dicesium uranium hexabromide (Cs2UBr6) (Fm-3m, #225), (111) face, 12.7 Å slab; GGA-PBEsol; VBM depth below vacuum 4.07 eV
Bi2Ca3Pd4 (C2/m, #12); GGA-PBEsol; frequency of the lowest Γ-point optical mode (negative values denote imaginary frequencies) 36.51 cm-1